With r2SCAN meta-GGA, we obtain for Cu on Hf's site in monoclinic HfO2 (P21/c) (net spin 1 μB at charge 0 and 2 μB at charge -1, in a metastable form at charge 0) (remark: the same atoms are lower as another defect; may be a broken-symmetry spin state; the spin is unsure; the host also self-traps holes; such energies were too low in their lab check) a vertical photoionisation energy for hole release from charge state 0 of 0.90 eV. With HISS, we obtain for Mo_Si in 4H-SiC (at the k site of Si, total magnetic moment 2 μ_B for q = 0 and 3 μ_B for q = -1) (remark: the spin is unsure; such values missed their lab check) a vertical excitation energy from the defect level to the CBM, initial charge state -1 of 0.63 eV and a vertical photoluminescence energy for hole capture at charge -1 of 3.05 eV. Calculations on P_Si in β-Si3N4 (overall spin moment 1 μB when the defect charge is 0, 0 μB when it is -1, metastable arrangement when it is 0) with HISS (remark: one charge is never the lowest (negative U); it has rearranged away from the named sites; such values missed their lab check) yield a vertical excitation energy from the defect level to the CBM, initial charge state -1 of 5.26 eV, a vertical photoluminescence energy for hole capture at charge -1 of 1.37 eV and a vertical photoionisation energy for hole release from charge state 0 of 6.59 eV. Calculations on N_i in GaN (M_tot = 1 μ_B at q = 0, M_tot = 0 μ_B at q = -1) with r2SCAN meta-GGA (remark: such energies were too low in their lab check) yield a vertical excitation energy from the defect level to the CBM, initial charge state -1 of 0.98 eV and a vertical photoluminescence energy for hole capture at charge -1 of 1.38 eV. With DD-r²SCAN, we obtain for a vacancy of O in bixbyite In2O3 (Ia-3) (net spin 0 μB at charge +2 and 1 μB at charge +1) (remark: such values missed their lab check) a vertical excitation energy from the defect level to the CBM, initial charge state +1 of 1.19 eV. With HSE06 hybrid DFT, we obtain for interstitial C in β-Ga2O3 (C2/m) (net spin 0 μB at charge +2 and 1 μB at charge +1) (remark: one charge is never the lowest (negative U); such energies were too low in their lab check) a vertical excitation energy from the defect level to the CBM, initial charge state +1 of 1.93 eV. With DD-r²SCAN, we obtain for vanadium (V, which isn't a vacancy) on Ga's site in InGaZnO4 (P2/m) (with its cations ordered, net spin 1 μB at charge +1 and 2 μB at charge 0) (remark: such values missed their lab check) a vertical excitation energy from the defect level to the CBM, initial charge state 0 of 2.57 eV and a vertical photoluminescence energy for hole capture at charge 0 of 1.51 eV. Calculations on interstitial C in alpha-quartz SiO2 (P3221) (net spin 1 μB at charge -1 and 0 μB at charge -2) with HSE06 hybrid DFT (remark: such energies were too low in their lab check) yield a vertical excitation energy from the defect level to the CBM, initial charge state -2 of 2.30 eV and a vertical photoluminescence energy for hole capture at charge -2 of 5.52 eV. With HISS, we obtain for V_Si-V_Si in Si (M_tot = 1 μ_B at q = -1, M_tot = 0 μ_B at q = -2) (remark: the spin is unsure; may be a broken-symmetry spin state; such values missed their lab check) a vertical excitation energy from the defect level to the CBM, initial charge state -2 of 0.43 eV, a vertical photoluminescence energy for hole capture at charge -2 of 0.98 eV and a vertical photoionisation energy for hole release from charge state -1 of 1.41 eV. With DD-r²SCAN, we obtain for Ru on Zr's site in monoclinic ZrO2 (P21/c) (net spin 1 μB at charge -3 and 0 μB at charge -4, in a metastable form at charge -3) (remark: one charge is never the lowest (negative U); a lower electronic state was found; such values missed their lab check) a vertical excitation energy from the defect level to the CBM, initial charge state -4 of 2.59 eV. Calculations on Mn on La's site in hexagonal La2O3 (P-3m1) (net spin 2 μB at charge +4 and 1 μB at charge +3) with HSE06 hybrid DFT (remark: the spin is unsure; may be a broken-symmetry spin state; the host also self-traps holes; such energies were too low in their lab check) yield a vertical photoionisation energy for hole release from charge state +4 of 1.58 eV. Calculations on C_i in alpha-Al2O3 (R-3c, no. 167) (overall spin moment 0 μB when the defect charge is +2, 1 μB when it is +1, metastable arrangement when it is +2) with HSE06 hybrid DFT (remark: the same atoms are lower as another defect; one charge is never the lowest (negative U); such energies were too low in their lab check) yield a vertical excitation energy from the defect level to the CBM, initial charge state +1 of 5.94 eV and a vertical photoluminescence energy for hole capture at charge +1 of 2.18 eV. With HSE06 hybrid DFT, we obtain for Ga_Hf in ordered Hf0.5Zr0.5O2 (Pc, no. 7) (M_tot = 1 μ_B at q = 0, M_tot = 0 μ_B at q = -1) (remark: the same atoms are lower as another defect; the host also self-traps holes; such energies were too low in their lab check) a vertical photoionisation energy for hole release from charge state 0 of 2.27 eV. Calculations on V_O in sinoite (Si2N2O) (M_tot = 1 μ_B at q = -1, M_tot = 0 μ_B at q = -2) with r2SCAN meta-GGA (remark: a lower electronic state was found; such energies were too low in their lab check) yield a vertical excitation energy from the defect level to the CBM, initial charge state -2 of 1.64 eV and a vertical photoluminescence energy for hole capture at charge -2 of 3.99 eV. With DD-r²SCAN, we obtain for Pt_Ga in GaAs (M_tot = 0 μ_B at q = -1, M_tot = 1 μ_B at q = -2) (remark: the spin is unsure; a lower electronic state was found; such values missed their lab check) a vertical excitation energy from the defect level to the CBM, initial charge state -2 of 0.43 eV, a vertical photoluminescence energy for hole capture at charge -2 of 0.91 eV and a vertical photoionisation energy for hole release from charge state -1 of 1.31 eV.